Computed values

DFT-PBEsol predicts that LaSr2Ca3 (space group P4/mmm) has a ρ_calc of 2.808 g/cm³, a mean distance to the closest neighbouring atom of 3.843 Å, an a of 3.962 Å, a unit cell dimension c of 16.36 Å and a mean La-site bond distance (CN = 14) of 4.018 Å.

DFT-PBEsol predicts that CuGaIrPd (space group F-43m) ((001)-plane biaxial strain: +2%) (remark: without LO-TO splitting) has a highest Γ-point phonon frequency of 212 cm^-1.

PET-OMat-S (machine-learned potential) gives WPd3 (space group Fmmm) a maximum phonon frequency at Γ (simulation cell) of 229.9 cm^-1.

DFT-HSE06 predicts that ZrAuAl (space group F-43m) has a calculated Eg of 0.88 eV.

MVS predicts that Mg2ScNbO6 (space group R3) has a directional harmonic mean hole mass ⟨1/mh*⟩⁻¹ of 2.044 mₑ.

DFT-PBEsol predicts that GePt2SiZr2 (space group R3m) has an E_f of -1.05 eV atom⁻¹.

WC gives CoZr5 (space group P4/mmm) (strained +3% in shear between [100] and [001]) a N(E) within ~0.2 eV of EF of 1.095 states/eV per atom, an E(ε) − E(0) of 2.742 meV per atom and a shear stress of 1.437 GPa.

AM05 predicts that Fe6GeZn (space group P4/mmm) has a calculated Eg of 0.00 eV.